formula, case, functional, effective coordination number of Gd, mean bond length of Gd [Å], effective coordination number of Hf, mean bond length of Hf [Å], effective coordination number of Zr, mean bond length of Zr [Å]
polar orthorhombic Hf₀.₅Zr₀.₅O₂ (space group 29) with cation-site Gd at 6.25% and compensating O vacancies on 1.56% of the O sublattice, "epitaxially strained to the (111) plane of the polar phase at -1% biaxial strain, in its own lowest-energy orientation, single Hf₁₅Zr₁₅Gd₂O₆₃ SQS", r²SCAN+rVV10, 6.4, 2.286, 6.7, 2.125, 6.6, 2.136